* zirconium monophosphide in #225: r²SCAN + spin-orbit coupling (remark: not checked against measurements) ρλ at constant λ 9.52 ×10⁻¹⁶ Ω m²